rVV10 run on Sn3TiS3Se5 (space group P3m1), +1.6% uniaxial strain along [1-100] finished: strain energy per atom = 1.348 meV per atom, stress along the uniaxial loading direction (positive for tension) = 1.316 GPa
WC run on scheelite-type scandium orthovanadate, +1.5% biaxial strain in the (001) plane, other dimensions held finished: strain energy per atom = 6.181 meV per atom, average in-plane stress (tensile positive) = 6.171 GPa
MACE-MPA-0 (machine-learned potential) run on LuLiC2O6 (space group R-3), +0.8% uniaxial strain along [0001] finished: strain energy per atom = 0.186 meV per atom, stress along the uniaxial loading direction (positive for tension) = 0.703 GPa
DFT-PBEsol run on HgAg2SiSe4 (space group I-42m), +2.25% shear strain between [110] and [001] finished: strain energy per atom = 0.810 meV per atom, shear component of the stress tensor = 0.460 GPa
PET-OMat-S+D3(BJ) (machine-learned potential) run on Ga3InTe2Se2 (space group R3m), -0.5% biaxial strain in the (0001) plane finished: strain energy per atom = 0.324 meV per atom, average in-plane stress (tensile positive) = -0.388 GPa
DFT-PBEsol run on AlB2N3 (space group P63mc), -1.5% biaxial strain in the (0001) plane finished: strain energy per atom = 7.693 meV per atom, average in-plane stress (tensile positive) = -11.10 GPa
MEAM (force field) run on Ni2CoFe (space group P4/mmm), +2% biaxial strain in the (001) plane finished: strain energy per atom = 7.897 meV per atom, average in-plane stress (tensile positive) = 5.437 GPa
DFT-PBEsol run on Ba2SeH2 (space group I4/mmm), +1% biaxial strain in the (100) plane, other dimensions held finished: strain energy per atom = 1.321 meV per atom, average in-plane stress (tensile positive) = 0.896 GPa
DFT-PBEsol run on Be4Se3O (space group P-43m), +2% uniaxial strain along [110], other dimensions held finished: strain energy per atom = 3.199 meV per atom, stress along the uniaxial loading direction (positive for tension) = 3.666 GPa
rigid-ion Morse (force field) run on alpha-lithia, +4.5% uniaxial strain along [001] finished: strain energy per atom = 5.848 meV per atom, stress along the uniaxial loading direction (positive for tension) = 5.290 GPa
DFT-PBEsol run on MgCN2 (magnesium carbodiimide) (space group R-3m), +1% biaxial strain in the (11-20) plane finished: strain energy per atom = 1.737 meV per atom, average in-plane stress (tensile positive) = 2.789 GPa
DFT (LDA) run on Al4ZnSb4S (space group R3m), +2.25% shear strain between [0001] and [1-100] finished: strain energy per atom = 1.147 meV per atom, shear component of the stress tensor = 0.611 GPa